Computed values

Calculations on stannite Cu2HgGeTe4 in I-42m (on the lattice of Cu2HgSiTe4) with DFT-LDA yield a calculated VBM–CBM gap of 0.00 eV. Calculations on rhombohedral Al4C3 in R-3m (+2% biaxial strain in the (10-10) plane, other dimensions held) with HSE06 hybrid DFT yield a calculated direct gap Eg,dir of 2.883 eV. Calculations on PtFe2Mn in I4/mmm with r2SCAN meta-GGA (remark: not the ground state) yield a single-crystal elastic constant C33 of 243.4 GPa, a single-crystal elastic constant C44 of 74.03 GPa and a largest on-site spin moment of 3.692 μB. With AK13, we obtain for AlCa3O4F in I4/mcm (remark: doubtful) an electron effective mass of 1.73 mₑ. With r2SCAN+SOC, we obtain for Zn2AgRu in P4/mmm a mean atomic volume of 14.2 Å^3/atom. With SevenNet-l3i5 (machine-learned potential), we obtain for Mo3Nb2Ta in P2/m a mean atomic volume of 17.0 Å^3/atom. Calculations on HfGeO4 in Cmmm (+3% biaxial strain in the (001) plane, other dimensions held) with rMS-RPBEl yield an energy relative to the unstrained structure of 21.16 meV atom⁻¹ and a mean in-plane normal stress in the tension-positive convention of 10.56 GPa. Calculations on Cu2Sc2S3Te in C2 with r2SCAN meta-GGA yield a mean atomic volume of 19.8 Å^3/atom. Calculations on Ga2Cs2SeTe3 in C2 with HSE06 hybrid DFT yield a mean atomic volume of 38.7 Å^3/atom. With DD-RSH-CAM, we obtain for ZnMg3O4 in P4/nmm ((001) plane strained biaxially by -1.5%) a calculated VBM–CBM gap of 6.40 eV. Calculations on Au2PtPd3Hf2 in C222 with RPA@r2SCAN yield a formation energy referenced to the I4/mmm phases of HfPd2Au and HfPt2Au of -7.839 meV atom⁻¹. Calculations on periclase (magnesia) with HSE06 hybrid DFT yield a calculated direct gap Eg,dir of 6.594 eV. When it is measured, the band gap is 7.8 eV (rock-salt, approximate). With SOGGA, we obtain for ZnMg3CdS2Te3 in Cm a heat of formation of -0.71 eV per atom. With GGA-PBEsol, we obtain for ScInN2 in R-3m (+1.5% biaxial strain in the (0001) plane) an energy relative to the unstrained structure of 6.992 meV atom⁻¹ and a mean in-plane normal stress in the tension-positive convention of 6.228 GPa. With DFT-LDA, we obtain for ScYCS in P63mc a DOS near EF (about ±0.2 eV) of 0.074 states/eV per atom. With mBEEF, we obtain for InPdAgLa in R3m (remark: doubtful: it includes the strain energy of another functional's geometry) a heat of formation of -0.65 eV per atom. Calculations on Ba4O3F in Pm-3m with r2SCAN-L yield a heat of formation of -2.72 eV per atom. With PET-OMAD-S (machine-learned potential), we obtain for CuSrSeF in P4/nmm a bulk modulus K of 64 GPa. Calculations on Zn3CdBe4S8 in P3m1 with HSE06 hybrid DFT yield a calculated VBM–CBM gap of 3.29 eV. With GGA-PBEsol, we obtain for base-centered orthorhombic (BCO) TiNi ((001) plane strained biaxially by -1.5%) a calculated VBM–CBM gap of 0.00 eV. Experiment gives unstrained TiNi (austenite, Pm-3m) a band gap of 0 eV (metallic, no gap). Calculations on Co3CdO4 in P-4m2 with HSE06 hybrid DFT (remark: not the ground state) yield a magnetization M of 1.12 Bohr magnetons per atom. Calculations on InSc2YN in P4/mmm with rev-vdW-DF2 yield a DOS near EF (about ±0.4 eV) of 0.488 states/eV per atom. Calculations on Pb2Ge2STe3 in R3m ((0001) plane strained biaxially by +2.4%) with PET-OMat-S (machine-learned potential) (remark: without LO-TO splitting) yield a top zone-centre optical mode of 187 cm⁻¹. Calculations on Mo2HfN2 in Immm with r2SCAN meta-GGA yield a DOS near EF (about ±0.2 eV) of 0.438 states/eV per atom, an orientationally averaged unscreened plasma frequency of 4.394 eV and a mean ρ0 × λ over crystal directions of 11.91 10⁻¹⁶ Ω m².